Calculated properties

AgCuCdSiS₄ in I-4
functional: HSE06
calculated band gap: 2.12 eV